Mo2GaRbO8 (space group P-3m1) / DFT (r2SCAN) / per-atom electron population of the occupied Mo(4d) states: 3.4 / centroid of the occupied Mo 4d PDOS (E_VBM = 0): -3.45 eV / per-atom electron population of the occupied O(2p) states: 4.8 / centroid of the occupied O 2p PDOS (E_VBM = 0): -1.82 eV
Cu5Lu (space group F-43m) / DFT (r2SCAN) (remark: metallic, and in good metals electrons carry most of the heat) / Pugh's ductility index (B/G): 3.01 / compressional wave velocity: 4.33 km/s / transverse sound velocity: 2.08 km/s / mean acoustic wave velocity: 2.33 km/s / T_Debye: 290 K / minimum phonon thermal conductivity: 0.82 W/mK
AlY2 (space group Cmcm) / DFT (r2SCAN) / interband contribution to ε2 at 3 eV: 14 / interband contribution to ε2 at 5 eV: 4.7
Zn2SrKF8 (space group I-4) / hybrid DFT (HSE06) / calculated E_gap: 0.13 eV
ordered CaGa0.25Al0.75 (space group Pmm2) / DFT (r2SCAN) / per-atom electron population of the occupied Ga(4s) states: 1.4 / occupied Ga 4s band center relative to the Fermi level: -6.06 eV / per-atom electron population of the occupied Ga(4p) states: 2.9 / occupied Ga 4p band center relative to the Fermi level: -1.72 eV / per-atom electron population of the occupied Al(3p) states: 2.9 / occupied Al 3p band center relative to the Fermi level: -1.71 eV
Al2Ag4Ca3 (space group C2/m) / DFT (r2SCAN) / ΔHf: -0.29 eV atom⁻¹
calcium stannate (space group Imma) / DFT (r2SCAN) / average electron effective mass: 0.39 mₑ
V6IrPd (space group Pm-3) / DFT (r2SCAN) / density of states at the Fermi level with spin-orbit coupling: 1.05 per eV per atom
Y3AsSe2 (space group Immm) / DFT (r2SCAN) / calculated E_gap: 0.00 eV
LaPdZnAl2 (space group Imm2) / DFT (r2SCAN) / magnitude of CQ(Pd): 27.3 MHz / position of the highest-frequency peak in the palladium NQR spectrum: 8.00 MHz / zz component of the Zn electric-field-gradient tensor in its principal axis system: 1.74 ×10²¹ V/m² / asymmetry parameter of the electric field gradient at Zn: 0.71 / magnitude of CQ(Zn): 5.14 MHz / position of the highest-frequency peak in the zinc NQR spectrum: 1.43 MHz
Ruddlesden–Popper Sn2Ba3O7 / DFT (r2SCAN) / elastic constant C11: 231 GPa / elastic constant C12: 68.9 GPa / elastic constant C13: 76.8 GPa / elastic constant C33: 221 GPa / elastic constant C44: 56.0 GPa / elastic constant C66: 81.9 GPa
CaPt2GaAl (space group I-4m2) / DFT (r2SCAN) / magnitude of CQ(Al): 1.82 MHz / position of the highest-frequency peak in the aluminum NQR spectrum: 0.546 MHz
ordered Hg0.75Cd0.25Te (space group P-43m) / r2SCAN+rVV10 / Pugh's ductility index (B/G): 3.23 / compressional wave velocity: 2.88 km/s / transverse sound velocity: 1.35 km/s / mean acoustic wave velocity: 1.52 km/s / T_Debye: 138 K / minimum phonon thermal conductivity: 0.29 W/mK
Y5Co2Sb (space group Fmmm) / DFT (r2SCAN) / 4d-projected local density of states at the Fermi level per eV per yttrium atom: 0.54 / 3d-projected local density of states at the Fermi level per eV per cobalt atom: 0.32 / 5s-projected local density of states at the Fermi level per eV per antimony atom: 0.006 / 5p-projected local density of states at the Fermi level per eV per antimony atom: 0.066
TlYbSe2 (space group R-3m) / r2SCAN+rVV10 / DOS at EF: 0.66 per eV per atom
ZrGaKBr6 (space group P-31c) / r2SCAN+rVV10 shifted to the HSE06 gap / ordinary refractive index at 589 nm: 2.33 / refractive index along the c axis at 589 nm: 2.01